N vacancy near the pseudomorphic Al0.25Ga0.75N/GaN(0001) interface, 1.6 Å deep in GaN, interface 1, Ga-face (0001) GaN/Al0.25Ga0.75N by TASK (remark: one site in one model; shallow levels aren't counted) -> equilibrium charge state with E_F = E_VBM of GaN 1 e, lowest-energy charge state with the Fermi level at the GaN CBM -1 e
LaCl3⁻ formation from gaseous LaCl3(C2H4) by electron-induced dipolar dissociation with loss of C2H4⁺ by PBE0-D3(BJ)//ωB97X-D3(BJ) (remark: not checked against measurements) -> thermodynamic threshold energy at 0 K 9.42 eV
Si(001) surface with a 2×1 surface unit cell and H termination, reaction Si2H6(g) + H* → SiH3* + SiH4(g) (exchange with a surface group; the molecule's Si atom gives one of its own H atoms to the leaving group, and takes the surface's) at a surface Ge atom next to Si, 2.36 nm² surface cell by ωB97M-V//r2SCAN+rVV10 (remark: not checked against measurements) -> precursor-state adsorption energy before reaction (negative = bound) -0.49 eV, E(separated products) − E(separated reactants) -0.48 eV, E(adsorbed products) − E(separated reactants), before desorption -0.70 eV, energy cost of desorbing the gaseous product from the surface 0.23 eV
methylated amorphous SiO2 (a model of SiOCH), with 2.8 Si-CH3 and 1.4 OH per nm², reaction AlH3(NMe3) → AlH3* + NMe3 (AlH3(NMe3) = trihydrido(trimethylamine)aluminium), 1.45 nm² cell by r2SCAN+rVV10 (remark: this method missed its lab check on barriers; one patch of a glass that a learned potential made; the saddle may be that of another motion; the slab may have a lower form) -> activation energy from the adsorbed state 0.87 eV, ΔE_TS (vs. separated reactants) 0.08 eV
amorphous InGaZnO4 (cooled at 270 K/ps), O atom (neighbours Zn at 1.98 Å (which has 4 O), Zn at 2.11 Å (3 O), In at 2.13 Å (6 O), In at 2.16 Å (5 O); 2.82 Å from the defect) at an O vacancy (charge 0; the missing O was bonded to 2 In and 1 Zn; nearest metals Zn at 1.7 Å, In at 1.8 Å, In at 2.3 Å, Ga at 3.2 Å and Ga at 3.2 Å) by LAK ΔSCF on r2SCAN geometries (remark: not checked against measurements; a learned potential made the glass) -> ΔE_B(O 1s) with respect to the pristine-film O average -0.62 eV
P21/c monoclinic phase of ZrO2 with Y dopants at 18.8% of cation sites and charge-neutralizing O vacancies at 4.69% of sites, zero pressure, one Zr26Y6O61 SQS by DFT-r2SCAN -> orientationally averaged static dielectric constant, clamped cell 19.1, mean optical dielectric constant 4.58, smallest principal static relative permittivity, strain-clamped 16.9, intermediate principal static dielectric constant at constant strain 19.7, largest principal static dielectric constant at fixed strain 20.8
NH2/NH-terminated a-Si3N4 (4.3 NH2 nm⁻², 4.3 NH nm⁻²), Cl atom (in Cl3Hf; bonded to Hf; one of 3 alike) of the adsorbed product of the step N-H* + HfCl4 → N-HfCl3* + HCl, areal coverage of 0.86 per square nanometer by PBEsol ΔSCF on r2SCAN+rVV10 geometries (remark: not checked against measurements; one small patch, and a learned potential made the glass; the surface is metastable, as it has a lower form; the product may have lower forms) -> E_B(Cl 2p3/2) − E_B(Cl 2p3/2, Cl bonded to Hf in HfCl4 gas) -3.52 eV
GeS2 glass, one H2 molecule, bottleneck of one cell, d(center–nearest atom) = 2.47 Å in the unperturbed host, guest–host d_min = 2.48 Å for H···S by rev-vdW-DF2 on r2SCAN+rVV10 geometries (remark: not checked against measurements; a learned potential made the glass) -> activation energy for permeation, from the gas phase to the top of the easiest path through the glass 0.18 eV, diffusion barrier (highest point on the lowest-barrier path through the glass, relative to the lowest-energy site) 0.27 eV
substitutional fluorine impurity (F_O) in amorphous In-Ga-Zn-O of composition In:Ga:Zn = 10:1:1, on a threefold O site with In neighbors at 2.09, 2.15 and 2.18 Å in the pristine host, Fermi energy at the conduction band edge, with respect to ½F2 and ½O2 by HSE06 (relaxed in HSE06) (remark: a learned potential made the glass; not checked against measurements; one site in one model) -> E_f (q = +1) -1.39 eV
Ge in Fd-3m, Ge recoil, 4-fold coordinated by Ge, 144 atoms in the cell, 0 K, knock-on direction ≈3° from [110] and 37° from an outward bond vector, Ge atom 4.0 Å ahead and 0.2 Å off that line, one run with recoil energy 32.6 eV by HSE06 on r2SCAN geometries (remark: not checked against measurements) -> total formation energy of the relaxed residual defects 6.36 eV
the gas-phase dissociation CH2FCH2⁻ (in loosely held pieces) → C2H4 + F⁻, parent molecule: 2-fluoroethyl radical by ωB97M-V//ωB97X-D3(BJ) (remark: not checked against measurements) -> 0 K dissociation energy 0.48 eV
CH2CHCC(ads) → CHCHCC(ads) + H(ads) on the Mo(111) surface by r2SCAN+rVV10//rev-vdW-DF2 (remark: the same calculation in rev-vdW-DF2 missed its lab check) -> activation energy from the adsorbed reactant 0.70 eV
bare Co(0001), ordered monolayer of the thiol C12H23F3S (R-SH → RS* + ½ H2, R = 12,12,12-trifluorododecyl), 4.76 molecules per nm², 1 per cell by r2SCAN+rVV10 on rev-vdW-DF2 geometries (remark: not checked against measurements; uncertain by about 0.2 μB) -> ΔM_spin of the FM slab upon adsorption 0.0 μB per molecule
missing O atom near the interface of amorphous HfO2 with amorphous InGa3Zn2O8, 5.0 Å deep in a-InGa3Zn2O8 from interface 1, bonded to 2 Ga and 1 Zn, for E_F at the valence band edge of a-InGa3Zn2O8 and O2 molecules as the reservoir by DFT-r2SCAN (remark: one site in one model; not checked against measurements) -> E_f (q = +1) 2.29 eV, E_f (q = 0) 3.87 eV
Si in Fd-3m, ordered alloy with Ge substituting for 1 of 8 Si atoms, Si7Ge (P-43m), uncharged cell, pure shear stress on (111) along [11-2], other stresses zero by RPBE (remark: not checked against measurements; earlier instabilities weren't tested) -> ideal shear strength τ_max (first peak of true stress vs. strain) 7.44 GPa, critical engineering shear strain at the stress peak 31.5 %, solute-induced relative change in the ideal shear strength (ISS) of the host -4.6 %
A-La2O3, lanthanum-site vacancy, charge -2, spin 1/2, about Cs symmetry, nucleus: O with 1 O at 2.41 Å and 6 La at 2.73 to 2.87 Å, with the most spin by DFT-HSE06 (remark: this charge is never the stable one; the state is in doubt) -> oxygen-17 hyperfine interaction tensor eigenvalue closest to zero 46.4 MHz, intermediate-magnitude principal value of the ¹⁷O hyperfine tensor 47.1 MHz, ¹⁷O A-tensor eigenvalue of largest magnitude -259 MHz, core-polarization contribution to the ¹⁷O isotropic hyperfine coupling constant 89.1 MHz
a Ga dangling bond (backed by three N) near the interface of Al2O3 on Al0.25Ga0.75N(0001), 0.9 Å into the Al0.25Ga0.75N from interface 1, the Ga face, (0001), of Al0.25Ga0.75N against Al2O3, total charge 0, reaction: Ga-H + H′2 → Ga-H′ + HH′ by r2SCAN+rVV10 + transition-state theory with a kT/h prefactor (remark: one path at one site in one model; not checked against measurements) -> log10(k_forward [s⁻¹]), ZPE included, at 125 °C -0.3, log10(k_forward [s⁻¹]), ZPE included, at 400 °C 5.3, log10(k_rev/s⁻¹) with zero-point energy correction at 125 °C -5.2, log10(k_rev/s⁻¹) with zero-point energy correction at 400 °C 2.4
amorphous indium-zinc oxide (2:1 In:Zn), O atom (bonded to 4 In and 1 Zn; to 3 In and 1 Zn without the defect; 2.88 Å from the defect) at an O vacancy holding one H (charge +1; as H on metal; the missing O was bonded to 3 In and 1 Zn; nearest metals Zn at 2.2 Å, In at 2.2 Å, In at 2.3 Å, In at 2.3 Å and Zn at 3.4 Å) by DFT-r2SCAN (remark: not checked against measurements; a learned potential made the glass; without the cell's charged background, about 0.2 eV higher per unit of positive charge; with the core hole its sign may differ) -> initial-state O 1s core-level shift (CLS) from the mean O binding energy in the defect-free film 0.23 eV, initial-state O 1s core-level binding energy shift relative to the same atom in the defect-free structure 0.10 eV
GeH4/(2×2)-O/Ir(111) with a quarter monolayer of fcc-site O, adsorbed as the whole molecule, 0.98 per square nanometre by r2SCAN+rVV10 (remark: not checked against measurements; at best metastable, as a reacted form is lower in r2SCAN+rVV10) -> E_ads (negative for stable adsorption) -0.32 eV
e + CHFI → H + CFI+ + 2e (dissociative ionization, gas phase) by B2GP-PLYP-D3(BJ)//ωB97X-D3(BJ) (remark: not checked against measurements) -> thermodynamic threshold energy at 0 K 12.57 eV
the reaction AlCl3* → AlCl2* + Cl* on Rh(211) by RPBE//rev-vdW-DF2 (remark: this method puts whole depositions too far uphill) -> ΔE_rxn (species adsorbed separately) -0.45 eV
tetragonal (P42/nmc) Hf0.5Zr0.5O2 doped with 6.25 at.% Ge (cation basis), -2% biaxial strain relative to the polar phase's (111) plane, lowest-energy orientation for this phase, one Hf15Zr15Ge2O64 SQS cell by DFT (LDA) (remark: the same calculation in r2SCAN+rVV10 missed its lab check; the tetragonal cell is distorted, and is tetragonal only on average) -> orientationally averaged static dielectric constant, clamped cell 31.4, clamped out-of-plane static dielectric constant, with the fourfold axis tilted about 55° from the normal 34.3, smallest principal static relative permittivity, strain-clamped 19.6, intermediate principal static dielectric constant at constant strain 33.7, largest principal static dielectric constant at fixed strain 40.9
SiO2 on Si(001) (model 2), O atom (bonded to 2 Si at 1.61 to 1.62 Å with an angle of 159°; 3.5 Å from the defect's centre; 0.2 Å into the Si from the interface) at a Si dangling bond (backed by three O) (charge 0; spin moment 1 μB; 2.6 Å into the amorphous SiO2 from the interface) in a stack by HSE06 ΔSCF (remark: atoms' shifts narrowly missed their lab check; one small model of the interface; the mean of any spin-split line; includes this model's interface dipole) -> core-level shift (CLS) of O 1s from its mean binding energy inside the pristine (defect-free) amorphous SiO2 -1.15 eV
the gas-phase reaction Ni(dmamp)2 + NH3 → Ni(NH2)(dmamp) + Hdmamp, dmamp: 1-dimethylamino-2-methyl-2-propoxo by PBE0-D3(BJ) (remark: not checked against measurements; the saddle lies below the separated products; a ground state's spin is unsure; the products need a change of spin; the barrier from the reactants' complex may be much higher) -> one-step barrier height in enthalpy at 298 K with respect to the free reactants 61.2 kJ mol⁻¹, ΔS‡ (298 K, 1 bar), one step, relative to separated reactants -146 J/(mol K)